Simulation summary

formula	space group	functional	calculated least direct gap [eV]
K2PbO2F2	I4/mmm	HSE	1.63